Compound & Symmetry & Method & Remark & HfMoSi–ZrMoSi mixing energy (Pnma endmembers as reference) [meV/atom] \\
\hline
orthorhombic ordered Hf0.5Zr0.5MoSi & Pmn2_1 & HSE06 hybrid DFT & doubtful: it includes the strain energy of another functional's geometry & 0.151 \\